Computed values

| Compound | Case | Theory | Remark | Result |
|---|---|---|---|---|
| C2H5* + O* -> CH3CH* + OH* on Ir (100) | - | harmonic transition-state theory on r2SCAN+rVV10//rev-vdW-DF2 | the same calculation in rev-vdW-DF2 missed its lab check on barriers | lg(k_f/s⁻¹) at 200 °C, site-normalised, unit coverages 8.0; lg(k_f/s⁻¹) at 300 °C, site-normalised, unit coverages 8.7; lg(k_f/s⁻¹) at 400 °C, site-normalised, unit coverages 9.2; log10(k_rev/s⁻¹) at 300 °C, per site at unit coverages 3.9 |
| reaction CO* → C* + O* on Si-terminated NiSi2(111) precovered with 7.8 CO per nm² | 1.15 nm² cell | harmonic transition-state theory on optB88-vdW//rev-vdW-DF2 | the same calculation in rev-vdW-DF2 missed its lab check on clean surfaces' barriers; the surface itself rearranges; an adsorbed state may be short-lived; the layer has a lower arrangement that the search missed; the layer is metastable | log10 k_fwd (s⁻¹) at 200 °C -1.7; log10 k_fwd (s⁻¹) at 300 °C 1.0; log10 k_fwd (s⁻¹) at 400 °C 2.9 |
| reaction Ru(EtCp)(dmpd)* → Ru(dmpd)* + (EtCp)* on Ru(0001) precovered with 7.5 NH per nm² | 1.59 nm² cell, dmpd: 2,4-dimethylpentadienyl | harmonic transition-state theory on r2SCAN+rVV10//rev-vdW-DF2 | the same calculation in rev-vdW-DF2 missed its lab check on clean surfaces' barriers; the layer has a lower arrangement that the search missed; DFT didn't follow the whole path; may be too fast, as any rise to the separated fragments isn't counted | log10 k_fwd (s⁻¹) at 200 °C -4.1; log10 k_fwd (s⁻¹) at 300 °C -0.9; log10 k_fwd (s⁻¹) at 400 °C 1.4; log10(s_r) at 300 °C, with s_r the reactive sticking coefficient without blocking by the layer -9.2 |
| Al(CH3)2F_ads → Al(CH3)2_ads + F_ads on aluminum-terminated NiAl(100) | - | harmonic transition-state theory on optB88-vdW//rev-vdW-DF2 | the same calculation in rev-vdW-DF2 missed its lab check on barriers | log10 k_fwd (s⁻¹) at 200 °C 8.9; log10 k_fwd (s⁻¹) at 300 °C 9.7; log10 k_fwd (s⁻¹) at 400 °C 10.3; log10(k_rev/s⁻¹) at 300 °C, per site at unit coverages 8.6; log10 of the reaction probability per gas-surface collision at 300 °C 0.0 |